1. ZrTiCl8 (P2): PBE+D2 (remark: doubtful: it includes the strain energy of another functional's geometry) formation enthalpy -1.8 eV/atom
2. NaAgClBr (R3m): PET-OMAD-S (machine-learned potential) formation enthalpy -1.1 eV/atom
3. Rb2NaAgTi2O6 (C2): MACE-MPA-0 (machine-learned potential) formation enthalpy -2.3 eV/atom
4. HfZrSe₄ (C2/m), isolated sheet, 1L nanosheet: PBE+D3(BJ) formation enthalpy -1.2 eV/atom
5. Mo₂SeTe₃ (Pmn2₁), isolated sheet, 1L nanosheet: vdW-DF-C09 formation enthalpy -0.2 eV/atom
6. Bi₄P₄Te₃S₃ (P2/m): SevenNet-l3i5 (machine-learned potential) (remark: doubtful: it relaxed to a cell whose proportions differ from the given one's by over 8%) formation enthalpy 0.1 eV/atom
7. B2 PtAl: LDA formation enthalpy -1.0 eV/atom [experiment: PtAl (P213): formation enthalpy = -1.04 eV/atom (298 K)]
8. ZrP₂ (Pnma): SevenNet-l3i5 (machine-learned potential) formation enthalpy -1.0 eV/atom
9. GeSi₃ (P3m1): PBEsol (remark: doubtful: it includes the strain energy of another functional's geometry) formation enthalpy 0.0 eV/atom
10. Mg₆SnZnO₈ (C2/m): MACE-MPA-0 (machine-learned potential) formation enthalpy -2.3 eV/atom
11. CaZnCd₂O₄ (P4̄2m): MACE-MPA-0 (machine-learned potential) formation enthalpy -1.7 eV/atom
12. SnGeSb2Te3Se2 (Cm): MACE-MPA-0 (machine-learned potential) formation enthalpy -0.2 eV/atom
13. Sc₃InAlN₅ (I4mm): PBE (remark: doubtful: it includes the strain energy of another functional's geometry) formation enthalpy -1.2 eV/atom
14. HfSi2N4 (Pm): MACE-MPA-0 (machine-learned potential) formation enthalpy -1.2 eV/atom
15. NbSn₂ (Fddd): r2SCAN+rVV10 (remark: doubtful: it includes the strain energy of another functional's geometry) formation enthalpy -0.2 eV/atom
16. B₂CSe (R3m): LDA (remark: doubtful: it includes the strain energy of another functional's geometry) formation enthalpy 0.3 eV/atom